K₂CuSb (Cmcm) | TASK | hole conductivity effective mass (directional harmonic mean) 1.878 m0
Hf₂PtNiGe₂ (P-4m2), (001)-plane biaxial strain: -1% | PET-MAD-S 1.6 (machine-learned potential) | strain energy 2.307 meV atom⁻¹ | half-trace of the in-plane stress tensor (compression negative) -2.085 GPa
Cs₂Au₂I₃Cl₃ (Fmm2) | PBE | heat of formation -1.0 eV per atom
Cs₂FI (R-3m) | MACE-MPA-0 (machine-learned potential) | mean atomic volume 41 Å3/atom
Pt2CuAl (I-4m2) | EAM (force field) | C44 82.93 GPa | ν (Hill average) 0.368 | speed of sound (longitudinal, polycrystalline) 4.499 km/s | transverse acoustic velocity v_T in polycrystalline form 2.058 km/s | Debye temperature Θ_D from the average sound velocity 286.7 K
MgCdCu₂O₄ (R3m) | PET-OMat-S (machine-learned potential) | mean atomic volume 13 Å3/atom
RuCoNi (C2/m), uniaxial [010] strain of +3% | vdW-DF-C09 | total magnetic moment per atom 0.6 μB/atom
CsRbMnCl₄ (I4mm), ferromagnetic order | PBE | mean atomic volume 32 Å3/atom